Relaxed structures from a DFT study of these cases:
- C on Ga's site with added H near the interface of Si3N4 on the polar faces of GaN
- C on Ga's site near the interface of Si3N4 on the polar faces of GaN

They can include metastable forms and reference structures, such as a clean host or a free molecule. Learned potentials proposed many of the starting structures, and made any amorphous part.

A periodic cell (CGa74H22N146Si50, charge +4), relaxed in r2SCAN:
293
Lattice="11.4786 0 0 -0.4415 11.4701 0 -0.2932 -0.2245 23.9293" pbc="T T T"
H 7.166 10.294 0.016
N 10.153 1.231 0.434
N 0.024 6.617 0.536
N 9.178 4.394 0.685
N 6.985 1.961 0.801
N 3.835 2.709 0.841
N 0.754 3.558 0.838
N 6.121 4.971 0.764
N 2.163 8.848 0.809
N 10.526 9.627 0.76
N 4.293 11.091 0.783
N 1.68 0.438 0.875
N 3.047 5.762 0.899
N 8.28 7.338 0.911
N 5.249 8.07 0.879
N 7.392 10.395 0.996
Ga 8.73 2.492 1.241
Ga 1.765 7.028 1.345
Ga 10.111 7.82 1.296
Ga 0.833 10.166 1.342
Ga 9.205 10.97 1.263
Ga 6.517 0.271 1.446
Ga 0.379 1.683 1.352
Ga 5.686 3.166 1.408
Ga 10.94 4.862 1.414
Ga 4.758 6.257 1.404
Ga 3.382 0.901 1.455
Ga 2.569 4.057 1.468
Ga 7.835 5.543 1.451
Ga 6.982 8.605 1.537
Ga 3.912 9.334 1.475
N 0.348 1.732 3.341
N 8.789 2.492 3.271
N 10.959 4.814 3.34
N 1.685 7.073 3.334
N 10.085 7.815 3.268
N 0.81 10.112 3.333
N 9.194 10.937 3.257
N 6.519 0.191 3.403
N 3.466 0.941 3.412
N 5.646 3.249 3.374
N 2.561 3.99 3.412
N 7.863 5.529 3.375
N 4.803 6.307 3.377
N 6.983 8.601 3.449
N 3.902 9.36 3.4
Ga 10.499 9.627 3.839
Ga 1.676 0.444 3.947
Ga 10.081 1.224 3.963
Ga 7.006 1.987 3.953
Ga 3.898 2.728 4.027
Ga 0.795 3.501 3.994
Ga 9.2 4.252 3.974
Ga 6.09 5.018 4.011
Ga 3.018 5.793 3.968
Ga -0.062 6.585 3.972
Ga 8.323 7.315 3.971
Ga 5.211 8.075 4.042
Ga 2.123 8.842 3.967
Ga 7.435 10.415 3.967
Ga 4.337 11.149 4.051
N 10.485 9.609 5.796
N 7.013 1.973 5.935
N 9.21 4.252 5.937
N 3.01 5.796 5.942
N -0.076 6.573 5.946
N 8.308 7.327 5.935
N 2.119 8.854 5.941
N 7.442 10.396 5.944
N 1.681 0.422 5.976
N 10.105 1.192 5.967
N 3.897 2.732 5.988
N 0.805 3.497 5.965
N 6.104 5.028 5.96
N 5.196 8.094 5.985
N 4.34 11.154 6.009
Ga 10.068 7.852 6.427
Ga 0.754 10.091 6.386
Ga 7.875 5.531 6.548
Ga 9.21 10.871 6.469
Ga 6.563 0.201 6.597
Ga 3.449 0.956 6.611
Ga 0.391 1.72 6.609
Ga 8.768 2.467 6.583
Ga 5.681 3.236 6.58
Ga 2.578 4.018 6.595
Ga 10.967 4.779 6.573
Ga 4.773 6.293 6.59
Ga 1.707 7.069 6.568
Ga 6.969 8.612 6.552
Ga 3.872 9.374 6.602
N 8.828 2.416 8.543
N 5.727 3.249 8.539
N 10.978 4.862 8.531
N 7.922 5.589 8.49
N 4.778 6.295 8.541
N 1.699 7.107 8.517
N 10.08 8.178 8.501
N 6.941 8.618 8.499
N 0.256 9.871 8.493
N 6.618 0.16 8.566
N 3.501 0.993 8.585
N 0.43 1.731 8.613
N 2.585 4.028 8.565
N 3.796 9.392 8.553
C 10.373 9.518 8.616
N 9.436 10.552 8.557
H 0.232 10.875 8.665
Ga 9.215 4.283 9.13
Ga -0.055 6.672 9.141
Ga 8.283 7.395 9.123
Ga 5.179 8.092 9.145
Ga 10.166 1.164 9.245
Ga 7.033 1.961 9.199
Ga 3.975 2.826 9.228
Ga 6.152 5.047 9.155
Ga 3.014 5.814 9.206
Ga 7.479 10.32 9.217
Ga 4.357 11.139 9.204
Ga 0.824 3.607 9.254
Ga 2.085 8.823 9.271
Ga 1.883 0.882 9.521
N 9.206 4.35 11.042
N -0.079 6.696 11.038
N 8.374 7.416 11.017
N 10.077 1.236 11.145
N 6.157 5.018 11.1
N 2.999 5.839 11.149
N 5.241 8.076 11.073
N 4.299 11.119 11.131
N 7.008 1.976 11.156
N 3.919 2.789 11.183
N 0.827 3.563 11.24
N 2.122 8.89 11.186
N 7.474 10.409 11.157
N 1.758 0.503 11.352
Ga 10.952 4.917 11.649
Ga 6.516 0.167 11.726
Ga 8.785 2.573 11.702
Ga 7.894 5.653 11.704
Ga 4.805 6.275 11.707
Ga 10.108 7.999 11.746
Ga 7.007 8.606 11.711
N 10.585 9.82 11.65
Ga 5.703 3.25 11.785
Ga 1.662 7.089 11.824
Ga 3.932 9.31 11.768
Ga 3.564 1 11.94
Ga 0.327 1.762 11.913
Ga 2.613 4.084 11.93
Ga 9.167 11.001 11.965
Ga 0.907 10.135 12.107
H 0.186 1.553 13.435
H 3.796 1.163 13.504
N 8.958 2.952 13.549
N 6.127 0.009 13.553
N 10.81 5.197 13.577
N 8.085 5.776 13.623
N 5.024 6.108 13.602
N 9.989 7.757 13.637
N 6.99 8.282 13.59
N 1.409 7.142 13.743
N 4.07 8.685 13.744
N 2.972 4.284 13.816
N 5.602 3.15 13.872
N 9.034 0.013 13.965
H -0.005 4.518 13.985
N 1.626 9.835 13.994
H 6.573 3.399 14.099
Si 9.163 4.572 14.08
H 4.273 9.621 14.133
Si 8.394 7.416 14.168
Si 5.503 7.621 14.201
Si -0.207 6.821 14.283
Si 4.591 4.655 14.371
H 0.466 2.667 14.482
Si 2.403 8.345 14.495
H 9.338 10.981 14.505
Si 5.63 1.342 14.582
Si 6.976 11.185 14.639
Si 8.846 1.725 14.727
N 0.558 3.422 15.165
N 7.265 1.388 15.299
Si 2.173 3.929 15.29
Si 0.907 10.6 15.271
N 1.525 0.812 15.503
N 9.214 4.34 15.747
N 10.68 10.643 15.683
N 4.668 0.479 15.903
N 10.108 1.847 15.92
N 3.36 2.76 15.862
N 5.702 7.651 15.909
N 8.472 7.857 15.866
N 6.593 10.175 15.933
N -0.374 6.786 16.028
N 4.733 4.836 16.099
Si 10.618 3.468 16.189
N 2.819 8.035 16.182
Si -0.101 0.804 16.291
Si 3.023 1.179 16.273
H 9.03 5.123 16.361
N 1.97 5.271 16.419
Si 7.045 8.59 16.452
Si 9.812 7.584 16.907
Si 4.392 7.925 16.915
N 1.294 10.028 16.909
Si 5.283 10.876 16.921
Si 4.559 3.346 16.988
H 6.452 2.072 17.088
Si 3.471 5.404 17.217
Si 0.503 5.752 17.171
Si -0.361 10.196 17.306
N 4.245 9.586 17.52
N 11.082 4.213 17.629
Si 2.511 9.167 17.619
N 5.695 2.343 17.724
H 6.818 6.036 17.842
N 2.597 1.351 17.921
N 10.308 8.911 17.95
N -0.136 0.314 18.011
N 9.408 6.437 18.103
N 4.084 6.702 18.116
N 6.851 0.115 18.181
N 3.509 3.999 18.201
N 7.085 8.765 18.161
H 2.014 0.622 18.309
N 0.612 6.745 18.606
H 8.741 2.138 18.672
Si 7.935 5.983 18.797
Si 2.679 2.72 18.939
Si 7.375 10.359 18.89
N 9.648 2.202 19.128
Si 10.069 3.878 19.064
Si 5.905 1.259 19.164
N 8.37 4.425 19.349
N 2.118 8.843 19.345
Si 10.366 0.683 19.422
Si 10.575 6.511 19.388
N 8.982 10.671 19.508
Si 10.11 9.303 19.646
Si 6.51 8.128 19.725
Si 4.289 6.278 19.84
N 4.983 -0.087 19.963
N 1.319 3.022 19.977
Si 1.618 7.264 19.951
N 3.842 2.281 20.098
N 10.952 4.975 20.085
N 5.438 4.898 20.166
N 2.578 5.856 20.282
N 7.513 6.864 20.253
N 9.894 7.773 20.332
N 4.905 7.919 20.286
N 6.648 9.751 20.329
N 6.408 2.472 20.36
Si 7.129 4.032 20.443
N 2.146 0.312 20.5
Si 1.154 4.647 20.624
N -0.026 9.877 20.611
Si 1.721 10.058 20.59
Si 3.778 0.729 20.796
Si 4.899 3.364 20.757
Si 4.786 9.722 20.819
N 10.992 0.926 21.137
Si 1.132 1.585 21.057
H -0.391 10.683 21.138
Si 8.691 7.366 21.493
H 0.17 8.238 21.532
N 0.688 7.358 21.554
N 3.135 9.865 21.687
Si 7.264 10.096 21.927
N 8.361 0.286 22.147
N 7.361 4.292 22.178
N 0.787 4.822 22.33
N 8.203 8.741 22.338
N 4.51 3.631 22.41
N 9.547 6.014 22.361
N 5.531 10.142 22.415
H 7.563 0.821 22.512
N 4.078 0.934 22.472
Si 9.802 1.257 22.489
N 1.672 2.283 22.546
N 10.123 3.031 22.513
H 5.491 6.115 22.565
Si -0.166 6.222 22.647
Si 8.966 4.384 22.838
Si 5.782 4.716 22.943
Si 3.426 2.397 23.048
Si 0.379 3.342 23.042
Si 4.049 10.824 22.962
H 1.94 8.617 23.716
H 10.158 9.385 23.667
H 7.911 7.261 23.83
H 4.994 7.897 23.788

A periodic cell (CGa74H22N146Si50, charge +4), relaxed in r2SCAN:
293
Lattice="11.4786 0 0 -0.4415 11.4701 0 -0.2932 -0.2245 23.9293" pbc="T T T"
H 7.182 10.293 0.023
N 10.155 1.229 0.441
N 0.029 6.616 0.54
N 9.181 4.392 0.69
N 6.987 1.959 0.805
N 3.838 2.706 0.845
N 0.758 3.555 0.842
N 6.125 4.97 0.768
N 2.17 8.845 0.808
N 10.531 9.625 0.763
N 4.296 11.088 0.788
N 1.682 0.438 0.873
N 3.051 5.76 0.904
N 8.286 7.337 0.917
N 5.254 8.068 0.884
N 7.399 10.394 1.006
Ga 8.731 2.491 1.244
Ga 10.118 7.819 1.303
Ga 0.841 10.164 1.34
Ga 9.213 10.966 1.274
Ga 6.519 0.269 1.448
Ga 0.382 1.681 1.356
Ga 5.687 3.165 1.411
Ga 10.944 4.861 1.415
Ga 4.763 6.255 1.408
Ga 1.771 7.028 1.35
Ga 3.384 0.899 1.459
Ga 2.572 4.055 1.471
Ga 7.839 5.543 1.456
Ga 6.987 8.602 1.541
Ga 3.915 9.331 1.482
N 0.347 1.727 3.345
N 8.788 2.493 3.277
N 10.963 4.811 3.339
N 1.694 7.074 3.338
N 10.096 7.812 3.274
N 0.823 10.11 3.325
N 9.205 10.928 3.271
N 6.521 0.189 3.406
N 3.466 0.934 3.415
N 5.645 3.247 3.376
N 2.564 3.986 3.414
N 7.866 5.531 3.381
N 4.809 6.303 3.38
N 3.907 9.354 3.407
N 6.99 8.597 3.453
Ga 10.526 9.62 3.848
Ga 1.674 0.437 3.958
Ga 10.078 1.224 3.962
Ga 7.004 1.987 3.954
Ga 3.897 2.719 4.031
Ga 0.797 3.498 3.994
Ga 9.205 4.255 3.973
Ga 6.094 5.013 4.016
Ga 3.024 5.789 3.97
Ga -0.05 6.578 3.974
Ga 8.336 7.317 3.976
Ga 5.217 8.07 4.046
Ga 2.126 8.844 3.984
Ga 7.435 10.411 3.962
Ga 4.338 11.144 4.056
N 10.531 9.598 5.806
N 7.004 1.976 5.938
N 9.214 4.263 5.936
N 3.021 5.786 5.939
N -0.056 6.559 5.944
N 8.332 7.334 5.944
N 7.444 10.394 5.945
N 1.666 0.43 5.973
N 10.081 1.188 5.977
N 3.891 2.717 5.99
N 0.801 3.493 5.962
N 6.11 5.019 5.966
N 5.211 8.086 5.989
N 2.124 8.855 5.955
N 4.342 11.147 6.011
Ga 10.104 7.842 6.433
Ga 9.225 10.841 6.412
Ga 7.876 5.54 6.546
Ga 0.782 10.108 6.476
Ga 6.561 0.202 6.592
Ga 3.435 0.941 6.622
Ga 0.367 1.722 6.604
Ga 8.752 2.485 6.567
Ga 5.663 3.23 6.592
Ga 2.577 4.009 6.59
Ga 10.974 4.775 6.582
Ga 4.78 6.286 6.592
Ga 1.724 7.061 6.576
Ga 6.982 8.61 6.551
Ga 3.883 9.362 6.609
N 8.732 2.554 8.534
N 10.986 4.843 8.544
N 7.894 5.64 8.489
N 4.795 6.292 8.542
N 1.741 7.065 8.52
N 10.236 8.129 8.508
N 6.979 8.641 8.501
N 9.566 10.398 8.502
N 6.607 0.178 8.565
N 3.374 0.903 8.587
N 0.372 1.744 8.6
N 5.657 3.228 8.551
N 2.591 4.015 8.553
N 3.817 9.359 8.554
C 10.607 9.449 8.629
N 0.439 9.926 8.582
H 10.061 11.261 8.718
Ga 9.189 4.4 9.143
Ga 8.323 7.426 9.128
Ga 5.196 8.085 9.146
Ga 6.976 1.982 9.213
Ga 3.88 2.723 9.226
Ga 6.128 5.027 9.163
Ga 3.04 5.791 9.21
Ga -0.001 6.637 9.154
Ga 7.431 10.34 9.242
Ga 4.308 11.124 9.189
Ga 1.62 0.419 9.335
Ga 0.873 3.587 9.261
Ga 2.069 8.811 9.254
Ga 10.145 1.694 9.389
N 8.382 7.419 11.021
N 9.199 4.359 11.058
N 6.155 5.003 11.108
N -0.068 6.678 11.053
N 5.255 8.068 11.075
N 4.293 11.102 11.114
N 10.057 1.294 11.193
N 6.99 1.977 11.167
N 3.892 2.762 11.175
N 0.828 3.553 11.243
N 3.01 5.818 11.154
N 2.126 8.863 11.188
N 7.469 10.423 11.162
N 1.706 0.426 11.263
N 10.569 9.816 11.648
Ga 6.486 0.169 11.73
Ga 10.958 4.906 11.668
Ga 7.883 5.661 11.72
Ga 4.808 6.269 11.713
Ga 7.013 8.607 11.716
Ga 8.73 2.607 11.763
Ga 5.66 3.235 11.781
Ga 1.676 7.073 11.831
Ga 10.118 7.989 11.752
Ga 3.926 9.294 11.758
Ga 3.49 0.96 11.867
Ga 0.383 1.732 11.901
Ga 2.616 4.067 11.933
Ga 9.166 11.008 11.953
Ga 0.902 10.117 12.102
H 3.682 1.094 13.438
H 0.243 1.532 13.425
N 6.12 0.017 13.558
N 8.934 2.969 13.589
N 10.805 5.194 13.594
N 8.082 5.787 13.637
N 5.031 6.105 13.607
N 9.998 7.758 13.645
N 6.995 8.291 13.594
N 4.071 8.681 13.745
N 2.972 4.284 13.822
N 1.417 7.126 13.752
N 5.587 3.136 13.876
N 9.032 0.022 13.963
H -0.013 4.513 14.004
N 1.613 9.819 13.999
H 6.564 3.383 14.083
Si 9.157 4.589 14.109
H 4.271 9.62 14.128
Si 8.401 7.427 14.175
Si 5.506 7.622 14.205
Si -0.201 6.819 14.292
Si 4.59 4.653 14.377
H 0.468 2.661 14.491
Si 2.404 8.339 14.499
H 9.336 10.986 14.498
Si 5.636 1.342 14.6
Si 6.973 11.181 14.638
Si 8.842 1.724 14.748
N 0.558 3.418 15.172
N 7.264 1.381 15.314
Si 2.172 3.929 15.296
Si 0.903 10.594 15.275
N 1.523 0.806 15.51
N 10.676 10.641 15.692
N 9.218 4.352 15.774
N 4.666 0.48 15.907
N 10.109 1.848 15.93
N 3.357 2.76 15.869
N 5.705 7.649 15.913
N 8.477 7.863 15.873
N 6.593 10.174 15.935
N -0.371 6.787 16.037
N 4.734 4.834 16.104
Si 10.621 3.469 16.201
N 2.822 8.033 16.188
Si -0.1 0.802 16.299
Si 3.022 1.177 16.275
H 9.052 5.132 16.395
N 1.971 5.271 16.424
Si 7.047 8.59 16.458
Si 9.815 7.585 16.915
Si 4.395 7.924 16.919
N 1.294 10.024 16.914
Si 5.283 10.875 16.925
Si 4.559 3.344 16.994
H 6.454 2.073 17.096
Si 3.471 5.403 17.222
Si 0.507 5.753 17.179
Si -0.36 10.195 17.314
N 4.247 9.585 17.525
N 11.09 4.211 17.64
Si 2.513 9.165 17.623
N 5.697 2.344 17.731
H 6.821 6.035 17.847
N 2.599 1.349 17.925
N -0.134 0.313 18.019
N 10.31 8.911 17.959
N 9.41 6.437 18.11
N 4.087 6.7 18.121
N 6.852 0.114 18.185
N 3.509 3.998 18.206
N 7.087 8.765 18.167
H 2.016 0.621 18.313
N 0.615 6.744 18.613
H 8.741 2.14 18.686
Si 7.938 5.982 18.803
Si 2.68 2.718 18.944
Si 7.376 10.359 18.896
N 9.652 2.202 19.135
Si 10.073 3.877 19.073
Si 5.907 1.258 19.169
Si 10.368 0.682 19.43
N 8.373 4.424 19.356
Si 10.577 6.51 19.395
N 2.12 8.842 19.35
N 8.983 10.671 19.515
Si 6.512 8.127 19.73
Si 10.112 9.303 19.655
Si 4.292 6.276 19.845
N 4.985 -0.088 19.968
N 1.321 3.02 19.982
Si 1.621 7.263 19.957
N 3.844 2.28 20.103
N 10.955 4.975 20.093
N 5.441 4.896 20.17
N 2.582 5.855 20.287
N 7.516 6.863 20.259
N 9.896 7.772 20.34
N 4.907 7.917 20.291
N 6.65 9.75 20.334
N 6.411 2.469 20.367
Si 7.132 4.029 20.448
N 2.148 0.311 20.504
Si 1.157 4.646 20.63
N -0.024 9.875 20.618
Si 1.723 10.056 20.595
Si 3.78 0.727 20.801
Si 4.902 3.361 20.762
Si 4.788 9.721 20.824
N 10.994 0.924 21.144
Si 1.134 1.583 21.062
H -0.388 10.681 21.147
Si 8.693 7.365 21.5
H 0.174 8.237 21.539
N 0.691 7.356 21.559
N 3.137 9.863 21.693
Si 7.265 10.094 21.932
N 8.363 0.284 22.153
N 7.363 4.291 22.183
N 0.79 4.82 22.336
N 8.205 8.74 22.345
N 4.513 3.629 22.415
N 9.55 6.013 22.367
N 5.533 10.14 22.421
H 7.564 0.821 22.515
N 4.08 0.932 22.477
Si 9.804 1.254 22.495
N 10.125 3.029 22.519
N 1.675 2.281 22.551
H 5.493 6.113 22.569
Si -0.163 6.22 22.652
Si 8.969 4.382 22.843
Si 5.785 4.715 22.947
Si 0.381 3.339 23.046
Si 4.051 10.821 22.968
Si 3.429 2.395 23.052
H 1.951 8.611 23.716
H 10.158 9.383 23.671
H 7.919 7.26 23.836
H 4.998 7.897 23.793

A periodic cell (CGa74H22N146Si50, charge +4), relaxed in r2SCAN:
293
Lattice="11.4786 0 0 -0.4415 11.4701 0 -0.2932 -0.2245 23.9293" pbc="T T T"
H 7.12 10.281 0.012
N 10.146 1.234 0.441
N 0.024 6.627 0.537
N 9.169 4.403 0.678
N 10.524 9.624 0.735
N 6.969 1.962 0.787
N 3.834 2.716 0.83
N 0.748 3.562 0.847
N 6.119 4.978 0.763
N 2.166 8.85 0.8
N 4.293 11.089 0.78
N 1.67 0.446 0.934
N 3.048 5.78 0.88
N 8.281 7.346 0.918
N 5.249 8.076 0.888
N 7.378 10.393 0.985
Ga 8.709 2.507 1.212
Ga 9.195 10.953 1.228
Ga 10.11 7.829 1.306
Ga 0.828 10.157 1.319
Ga 6.514 0.274 1.446
Ga 3.394 0.909 1.435
Ga 0.371 1.69 1.351
Ga 5.681 3.174 1.404
Ga 2.583 4.076 1.441
Ga 10.928 4.885 1.393
Ga 4.756 6.264 1.405
Ga 1.767 7.034 1.352
Ga 7.83 5.554 1.454
Ga 6.981 8.607 1.549
Ga 3.907 9.337 1.484
N 8.757 2.522 3.239
N 9.187 10.912 3.225
N 10.939 4.852 3.317
N 1.685 7.077 3.346
N 10.084 7.834 3.279
N 0.808 10.083 3.307
N 6.526 0.195 3.405
N 3.498 0.949 3.391
N 0.336 1.747 3.434
N 5.638 3.261 3.371
N 2.583 4.007 3.386
N 7.861 5.544 3.381
N 4.807 6.314 3.38
N 3.897 9.362 3.41
N 6.984 8.602 3.461
Ga 1.726 0.392 3.841
Ga 9.987 1.208 3.866
Ga 0.808 3.6 3.909
Ga 10.51 9.637 3.864
Ga 6.986 1.998 3.956
Ga 3.896 2.731 4.029
Ga 9.193 4.266 3.972
Ga 6.091 5.025 4.019
Ga 3.027 5.807 3.975
Ga -0.066 6.612 3.99
Ga 8.332 7.326 3.992
Ga 2.119 8.845 3.997
Ga 7.433 10.412 3.976
Ga 5.211 8.078 4.051
Ga 4.346 11.148 4.06
N 10.515 9.641 5.823
N 1.694 0.423 5.905
N 10.023 1.187 5.883
Ga 0.342 1.732 5.886
N 6.998 1.98 5.934
N 0.804 3.554 5.905
N 9.212 4.26 5.934
N 3.01 5.798 5.946
N 3.883 2.729 5.989
N 6.109 5.027 5.969
N -0.079 6.589 5.963
N 8.334 7.343 5.959
N 5.203 8.095 5.993
N 2.107 8.877 5.968
N 7.45 10.402 5.953
N 4.335 11.155 6.012
Ga 10.092 7.895 6.484
Ga 0.763 10.134 6.503
Ga 9.219 10.872 6.497
Ga 6.559 0.203 6.601
Ga 3.435 0.954 6.629
Ga 8.747 2.485 6.584
Ga 5.664 3.235 6.597
Ga 2.577 4.019 6.606
Ga 10.96 4.795 6.595
Ga 7.88 5.543 6.561
Ga 4.777 6.293 6.599
Ga 1.711 7.078 6.585
Ga 6.977 8.616 6.562
Ga 3.874 9.371 6.617
H 0.654 1.734 7.864
N 8.814 2.416 8.537
N 10.992 4.861 8.547
N 7.931 5.592 8.501
N 4.792 6.284 8.546
N 1.722 7.086 8.527
N 10.196 8.289 8.538
N 6.969 8.623 8.506
N 6.613 0.152 8.566
N 3.383 0.897 8.594
N 5.673 3.213 8.552
N 2.575 4.012 8.565
N 3.808 9.36 8.561
N 0.417 10.045 8.604
N 9.513 10.634 8.565
C 10.536 9.652 8.673
N 0.43 1.749 8.852
Ga 9.225 4.28 9.137
Ga 8.324 7.415 9.126
Ga 5.193 8.082 9.149
Ga 10.122 1.135 9.248
Ga 7.012 1.956 9.2
Ga 3.884 2.722 9.233
Ga 6.142 5.017 9.159
Ga 3.029 5.795 9.211
Ga -0.034 6.687 9.153
Ga 7.496 10.328 9.221
Ga 4.332 11.121 9.191
Ga 0.853 3.615 9.331
Ga 2.054 8.83 9.26
Ga 1.678 0.359 9.421
N 9.21 4.334 11.05
N 8.38 7.401 11.019
N 6.158 4.993 11.103
N -0.072 6.676 11.051
N 5.252 8.056 11.077
N 4.299 11.095 11.119
N 10.071 1.221 11.154
N 7.006 1.96 11.157
N 3.9 2.757 11.184
N 3.009 5.813 11.157
N 2.122 8.862 11.194
N 7.48 10.398 11.159
N 1.734 0.411 11.342
N 0.832 3.558 11.289
Ga 6.506 0.15 11.718
Ga 8.784 2.558 11.709
Ga 10.953 4.901 11.669
Ga 7.893 5.634 11.699
Ga 4.813 6.256 11.708
Ga 10.11 7.97 11.745
Ga 7.012 8.595 11.71
N 10.575 9.794 11.712
Ga 5.684 3.221 11.773
Ga 1.675 7.068 11.827
Ga 3.93 9.287 11.757
Ga 3.52 0.96 11.892
Ga 0.354 1.717 11.89
Ga 2.619 4.062 11.944
Ga 9.162 10.996 11.984
Ga 0.915 10.105 12.144
H 0.199 1.539 13.42
N 6.126 -0.015 13.547
H 3.801 1.128 13.469
N 8.945 2.944 13.558
N 10.804 5.185 13.593
N 8.088 5.772 13.624
N 5.037 6.09 13.605
N 9.99 7.734 13.637
N 6.991 8.275 13.592
N 4.069 8.664 13.747
N 2.978 4.277 13.83
N 1.414 7.118 13.752
N 5.593 3.13 13.869
N 9.032 0.002 13.974
H -0.011 4.502 13.994
N 1.624 9.806 14.016
H 6.57 3.367 14.086
Si 9.157 4.561 14.09
H 4.271 9.603 14.129
Si 8.391 7.412 14.173
Si 5.504 7.61 14.203
Si -0.202 6.803 14.292
Si 4.601 4.638 14.377
H 0.464 2.657 14.481
Si 2.407 8.323 14.506
H 9.335 10.971 14.515
Si 5.613 1.318 14.567
Si 6.97 11.171 14.638
Si 8.836 1.714 14.733
N 0.556 3.408 15.17
N 7.251 1.372 15.293
Si 2.168 3.923 15.3
Si 0.909 10.585 15.284
N 1.524 0.799 15.507
N 10.68 10.63 15.69
N 9.209 4.332 15.757
N 4.66 0.465 15.9
N 10.102 1.837 15.923
N 3.353 2.754 15.872
N 5.703 7.639 15.912
N 8.474 7.853 15.868
N 6.589 10.163 15.935
N -0.374 6.779 16.035
N 4.738 4.824 16.104
Si 10.614 3.458 16.193
N 2.821 8.022 16.192
Si -0.103 0.795 16.29
Si 3.023 1.167 16.274
H 9.032 5.116 16.371
N 1.969 5.263 16.426
Si 7.044 8.581 16.456
Si 9.812 7.579 16.911
Si 4.395 7.917 16.921
N 1.296 10.02 16.922
Si 5.28 10.867 16.921
Si 4.563 3.336 16.994
H 6.443 2.05 17.077
Si 3.473 5.395 17.22
Si 0.503 5.744 17.178
Si -0.36 10.19 17.315
N 4.247 9.576 17.526
N 11.081 4.205 17.632
Si 2.513 9.157 17.626
N 5.698 2.331 17.723
H 6.817 6.032 17.844
N 2.599 1.343 17.924
N -0.136 0.31 18.014
N 10.308 8.905 17.955
N 9.406 6.432 18.106
N 4.087 6.692 18.12
N 6.854 0.106 18.18
N 3.511 3.99 18.203
N 7.087 8.756 18.164
H 2.004 0.62 18.304
N 0.611 6.738 18.611
H 8.744 2.134 18.663
Si 7.934 5.979 18.8
Si 2.675 2.714 18.942
Si 7.377 10.351 18.891
N 9.645 2.197 19.13
Si 10.067 3.873 19.067
Si 5.914 1.251 19.163
N 8.368 4.419 19.35
Si 10.364 0.678 19.423
Si 10.572 6.506 19.391
N 2.119 8.835 19.351
N 8.982 10.666 19.511
Si 6.509 8.122 19.729
Si 10.11 9.297 19.652
Si 4.29 6.272 19.843
N 4.984 -0.088 19.962
N 1.311 3.018 19.974
Si 1.618 7.257 19.956
N 3.83 2.281 20.11
N 10.948 4.97 20.089
N 5.439 4.892 20.164
N 2.578 5.849 20.284
N 7.511 6.858 20.256
N 9.895 7.768 20.335
N 4.904 7.915 20.289
N 6.648 9.747 20.33
N 6.405 2.465 20.361
Si 7.126 4.025 20.44
N 2.144 0.308 20.502
Si 1.15 4.642 20.626
N -0.026 9.873 20.616
Si 1.721 10.054 20.592
Si 3.777 0.725 20.795
Si 4.899 3.358 20.755
Si 4.787 9.72 20.818
N 10.99 0.925 21.138
Si 1.131 1.584 21.057
H -0.39 10.681 21.139
Si 8.69 7.364 21.494
H 0.173 8.235 21.533
N 0.691 7.356 21.557
N 3.137 9.864 21.688
Si 7.265 10.092 21.927
N 8.362 0.284 22.151
N 7.358 4.291 22.175
N 0.783 4.819 22.335
N 8.205 8.739 22.34
N 4.511 3.632 22.408
N 9.547 6.014 22.363
N 5.533 10.14 22.415
H 7.561 0.822 22.505
N 4.074 0.931 22.472
Si 9.801 1.259 22.483
N 1.668 2.282 22.547
N 10.119 3.031 22.516
H 5.49 6.118 22.561
Si -0.166 6.224 22.647
Si 8.962 4.388 22.831
Si 5.781 4.719 22.94
Si 3.426 2.4 23.037
Si 0.375 3.34 23.044
Si 4.051 10.821 22.96
H 10.15 9.362 23.642
H 1.956 8.603 23.709
H 7.915 7.276 23.837
H 4.995 7.907 23.797
